According to PBE, fcc In (110) (film thickness 9.8 Å) has an electron work function of 3.8 eV. In experiments on In (I4/mmm), the work function is 4.1 eV (approximate). According to PBEsol, ordered Ta₀.₅Nb₀.₅C (11-20) (R-3m, rhombohedral) (film thickness 6.3 Å) has an electron work function of 4.2 eV. At the r²SCAN level, ordered Hf₀.₅Zr₀.₅C (11-20) (P-6m2, hexagonal) (film thickness 5.0 Å) shows an electron work function of 3.4 eV. At the LDA level, NiAs-type NiSb (11-20) (film thickness 5.9 Å) shows an electron work function of 4.7 eV. At the PBE level, the (010) surface of W2MoSi6 (Fmmm) (11.8 Å film) shows an electron work function of 4.5 eV. At the PBEsol level, ordered PtGe₀.₅Si₀.₅ (100) (Pmma, orthorhombic) (film thickness 7.3 Å) shows an electron work function of 4.9 eV. According to LDA, a (110) slab of WMo₂ (ca. 9 Å thick, outermost molybdenum exchanged for tantalum) has an electron work function of 5.0 eV. According to PBE, NiCuO₄ (110) (Imma, orthorhombic) (film thickness 7.9 Å) has an electron work function of 6.7 eV. At the PBEsol level, HfZrCN (11-20) (R3m, rhombohedral) (film thickness 9.7 Å) shows an electron work function of 3.3 eV. According to vdW-DF-C09, a (100) slab of LaGaAl (ca. 13 Å thick, in the ordered crystal's own setting, outermost Al sites occupied by In) has an electron work function of 3.1 eV. According to PBEsol, Mo₃Al (010) (Immm, orthorhombic) (film thickness 8.8 Å) has an electron work function of 4.8 eV. At the r²SCAN level, VRh₂Sn (100) (I4/mmm, tetragonal) (film thickness 6.0 Å) shows an electron work function of 4.4 eV. According to PBEsol, the (001) surface of ullmannite (NiSbS) (film thickness 11.7 Å) has an electron work function of 4.7 eV. According to PBEsol, W₂Mo₅ (001) (C2/m, monoclinic) (film thickness 10.3 Å) has an electron work function of 4.0 eV. At the PBEsol level, a (0001) film of Ni (about 10 Å thick, with Co for the outermost Ni) shows an electron work function of 5.3 eV. At the LDA level, L10 NiFe (110) (P4/mmm, tetragonal) (film thickness 5.2 Å) shows an electron work function of 4.7 eV. At the PBE+D3(BJ) level, MgBC (11-20) (P-6m2, hexagonal) (film thickness 5.7 Å) shows an electron work function of 3.3 eV. At the PBEsol level, VFe (110) (Pm-3m, cubic) (film thickness 6.0 Å) shows an electron work function of 4.7 eV. At the PBE level, AlCu (110) (P4/mmm, tetragonal) (film thickness 15.8 Å) shows an electron work function of 4.5 eV. According to PBE, a nanosheet of TiPtSe₃Te has an electron work function of 4.4 eV. At the r²SCAN level, beta-WP₂ (010) (film thickness 11.1 Å) shows an electron work function of 5.0 eV. At the LDA level, a nanosheet of Mo₂V₂Se₃Te₅ (Pm, monoclinic) (N = 2 layers) (remark: doubtful) shows an electron work function of 4.9 eV. According to PBE, a (001) slab of LaSb (ca. 13 Å thick, outermost lanthanum exchanged for scandium) has an electron work function of 4.5 eV. At the r²SCAN level, hexagonal NbSi₂ (0001) (film thickness 11.0 Å) shows an electron work function of 4.1 eV. In experiments on NbSi2 (P6222), the work function is 4.2 eV. At the r²SCAN level, NiAl₅ (001) (P2/m, monoclinic) (film thickness 19.4 Å) (remark: doubtful: the cells may differ in a second way, such as a distortion that only some of them made, so their differences needn't come from the stated change) shows an electron work function of 4.1 eV. According to PBEsol, CoAg (11-20) (P-6m2, hexagonal) (film thickness 9.3 Å) has an electron work function of 4.3 eV. According to PBEsol, the (100) surface of PdNiSi2 (Pmn21) (6.8 Å film) has an electron work function of 4.7 eV. At the r²SCAN+rVV10 level, MoRuAl₄ (100) (Cmmm, orthorhombic) (film thickness 9.1 Å) shows an electron work function of 4.5 eV. At the LDA level, Mg₂Hg (100) (Pnma, orthorhombic) (film thickness 6.1 Å) shows an electron work function of 3.1 eV. At the PBE level, a (001) film of PbS (about 15 Å thick, with Cd for the outermost Pb) shows an electron work function of 4.8 eV. At the LDA level, CoFe (110) (Pm-3m, cubic) (film thickness 7.8 Å) shows an electron work function of 5.3 eV. At the rev-vdW-DF2 level, MoSiC₂ (11-20) (P6₃mc, hexagonal) (film thickness 7.8 Å) shows an electron work function of 4.8 eV.